Computed values

Formula	Symmetry	Case	Theory	Result	expt.
HfSeO	-	sheet, strained +1% along both in-plane axes	DFT-r2SCAN	energy relative to the unstrained cell 3.238 meV/atom; mean in-plane stress, positive in tension 1.597 N/m	-
fcc ruthenium	-	-	GFN1-xTB (tight binding)	shear modulus (Hill average) 151.5 GPa; Young's modulus (Hill average) 367.8 GPa; energy relative to the hcp structure 23.86 meV/atom; Poisson's ratio (Hill average) 0.214; longitudinal speed of sound in a polycrystal 5.904 km/s; transverse speed of sound in a polycrystal 3.560 km/s	Ru (P63/mmc): shear modulus 172 GPa, Young's modulus 414 GPa (annealed); Ru (hcp, P63/mmc): Poisson's ratio 0.25 (298 K, annealed), longitudinal speed of sound 6530 m/s (293 K), transverse speed of sound 3740 m/s
monoclinic GaAlNP	Pm	under +0.75% shear between [001] and [100]	DFT-PBE	mean distance to the nearest neighbour 2.060 Å; shortest distance from Ga to its first shell of neighbours 1.991 Å; longest distance from Ga to its first shell of neighbours 2.365 Å	-
tetragonal ordered ZnS0.5Se0.5	P4/mmm	-	DFT (LDA)	density 6.035 g/cm³; mean distance to the nearest neighbour 2.550 Å; lattice constant a 3.607 Å; lattice constant c 5.114 Å; mean distance from the Zn site to its 6 nearest neighbours 2.553 Å	-